Q: What does r2SCAN give for B-Nb2O5 (C2/c)?
A: The explicit (electron-phonon) part of the temperature derivative of the energy gap at 300 K is -0.43 meV/K, the constant-volume zero-point band-gap renormalisation is -486 meV and the constant-volume vibrational band-gap renormalisation at 300 K is -554 meV.

Task: estimate the r2SCAN result for CuAu-type InGaP2.
Answer: explicit (electron-phonon) part of the temperature derivative of the energy gap at 300 K -0.28 meV/K, constant-volume zero-point band-gap renormalisation -50 meV and constant-volume vibrational band-gap renormalisation at 300 K -110 meV

Task: estimate the r2SCAN result for chalcopyrite MgSnSb2.
Answer: thermal expansion contribution to the band gap temperature coefficient at 300 K -0.06 meV/K, lattice expansion contribution to the zero-point renormalization of the band gap -15 meV and thermal expansion (TE) correction to the static-lattice bandgap at 300 K -23 meV

Q: What does r2SCAN give for InAlSb2 (P-4m2)?
A: The bandgap temperature coefficient dE_g/dT at 300 K is -0.36 meV/K, the band gap ZPR is -39 meV, the ΔE_g at 300 K relative to the static-lattice gap is -121 meV, the change in band gap from 0 to 300 K is -82 meV and the average high-frequency dielectric constant ε_∞ is 12.00.